Computed values

Sr2MnN2O8 (space group C2/m) / r2SCAN / average volume per atom 13 Å³/atom
BeGa2Te4 (beryllium gallium telluride) (space group I-4) / PET-OMat-S (machine-learned potential) / average volume per atom 29 Å³/atom
As2CuGaSe6 (space group P-31c) / rev-vdW-DF2 / average volume per atom 24 Å³/atom
Ba4Hf3S10 (barium hafnium sulfide) (space group I4/mmm) / r2SCAN / average volume per atom 26 Å³/atom